Computed values

gas-phase reaction Ru(dmp)3 → Ru(dmp)2 + dmp, dmp: 3-dimethylaminopropyl by a collision-limit estimate on ωB97M-V//PBE0-D3(BJ) (remark: not checked against measurements) -> maximum possible log10 k∞ at 200 °C, k∞ in s⁻¹ -1.1, maximum possible log10 k∞ at 300 °C, k∞ in s⁻¹ 2.8, maximum possible log10 k∞ at 400 °C, k∞ in s⁻¹ 5.6
gas-phase reaction Rh(hfac)(C2H4)2 → Rh(C2H4)2 + hfac, hfac: hexafluoroacetylacetonato by a collision-limit estimate on PBE0-D3(BJ) (remark: not checked against measurements) -> maximum possible log10 k∞ at 200 °C, k∞ in s⁻¹ -21.1, maximum possible log10 k∞ at 300 °C, k∞ in s⁻¹ -13.7, maximum possible log10 k∞ at 400 °C, k∞ in s⁻¹ -8.4
the gas-phase reaction Ni(allyl)(hfac) → Ni(allyl) + hfac, hfac: hexafluoroacetylacetonato by a collision-limit estimate on CCSD(T)//PBE0-D3(BJ) (remark: not checked against measurements; the program warned about an electronic state; a large T1 diagnostic) -> maximum possible log10 k∞ at 200 °C, k∞ in s⁻¹ -36.4, maximum possible log10 k∞ at 300 °C, k∞ in s⁻¹ -26.3, maximum possible log10 k∞ at 400 °C, k∞ in s⁻¹ -19.2
the gas-phase reaction NbF4(NiPr2) → NbF4 + NiPr2 by a collision-limit estimate on ωB97M(2)//PBE0-D3(BJ) (remark: not checked against measurements) -> maximum possible log10 k∞ at 200 °C, k∞ in s⁻¹ -14.3, maximum possible log10 k∞ at 300 °C, k∞ in s⁻¹ -8.3, maximum possible log10 k∞ at 400 °C, k∞ in s⁻¹ -4.1
gas-phase reaction GaMe2(OEt) → GaMe2 + OEt by a collision-limit estimate on PBE0-D3(BJ) (remark: not checked against measurements) -> maximum possible log10 k∞ at 200 °C, k∞ in s⁻¹ -22.1, maximum possible log10 k∞ at 300 °C, k∞ in s⁻¹ -14.8, maximum possible log10 k∞ at 400 °C, k∞ in s⁻¹ -9.7
the gas-phase reaction LaMe3 → LaMe2 + Me by a collision-limit estimate on ωB97M(2)//PBE0-D3(BJ) (remark: not checked against measurements) -> maximum possible log10 k∞ at 200 °C, k∞ in s⁻¹ -10.8, maximum possible log10 k∞ at 300 °C, k∞ in s⁻¹ -5.9, maximum possible log10 k∞ at 400 °C, k∞ in s⁻¹ -2.4
gas-phase reaction [Zn(OEt)2]2 → 2 Zn(OEt)2 by a collision-limit estimate on r2SCAN-D4//PBE0-D3(BJ) (remark: not checked against measurements) -> maximum possible log10 k∞ at 200 °C, k∞ in s⁻¹ 1.5, maximum possible log10 k∞ at 300 °C, k∞ in s⁻¹ 4.6, maximum possible log10 k∞ at 400 °C, k∞ in s⁻¹ 6.8
gas-phase reaction Fe(iPrCp)2 → Fe(iPrCp) + iPrCp by a collision-limit estimate on r2SCAN-D4//PBE0-D3(BJ) (remark: not checked against measurements; a ground state's spin is unsure) -> maximum possible log10 k∞ at 200 °C, k∞ in s⁻¹ -26.1, maximum possible log10 k∞ at 300 °C, k∞ in s⁻¹ -17.4, maximum possible log10 k∞ at 400 °C, k∞ in s⁻¹ -11.3
gas-phase reaction HfPh(OMe)3 → Hf(OMe)3 + Ph by a collision-limit estimate on ωB97M(2)//PBE0-D3(BJ) (remark: not checked against measurements) -> maximum possible log10 k∞ at 200 °C, k∞ in s⁻¹ -20.5, maximum possible log10 k∞ at 300 °C, k∞ in s⁻¹ -13.3, maximum possible log10 k∞ at 400 °C, k∞ in s⁻¹ -8.3
gas-phase reaction SiH3(dmp) → SiH3 + dmp, dmp: 3-dimethylaminopropyl by a collision-limit estimate on PBE0-D3(BJ) (remark: not checked against measurements) -> maximum possible log10 k∞ at 200 °C, k∞ in s⁻¹ -18.4, maximum possible log10 k∞ at 300 °C, k∞ in s⁻¹ -11.7, maximum possible log10 k∞ at 400 °C, k∞ in s⁻¹ -7.0
gas-phase reaction [In(OtBu)3]2 → 2 In(OtBu)3 by a collision-limit estimate on ωB97M(2)//PBE0-D3(BJ) (remark: not checked against measurements) -> maximum possible log10 k∞ at 200 °C, k∞ in s⁻¹ -5.1, maximum possible log10 k∞ at 300 °C, k∞ in s⁻¹ -0.5, maximum possible log10 k∞ at 400 °C, k∞ in s⁻¹ 2.6
gas-phase reaction Ca(Me-amd)2 → Ca(Me-amd) + Me-amd, Me-amd: N,N'-dimethylacetamidinato by a collision-limit estimate on CCSD(T)//PBE0-D3(BJ) (remark: not checked against measurements; the program warned about an electronic state) -> maximum possible log10 k∞ at 200 °C, k∞ in s⁻¹ -29.1, maximum possible log10 k∞ at 300 °C, k∞ in s⁻¹ -20.5, maximum possible log10 k∞ at 400 °C, k∞ in s⁻¹ -14.4